Simulation summary

crystal  symmetry  system  method  largest persistent d-electron local moment in the paramagnet [Bohr magnetons]  largest instantaneous d-shell moment m_inst [Bohr magnetons]
tetragonal Ga4V2Sc  I4/mmm, tetragonal  neutral gallium vacancy, supercell of 28 atoms  PBEsol+DMFT  0.524  1.995
Mo2Zn9Al3  P-3m1  -  PBEsol+DMFT  0.064  1.700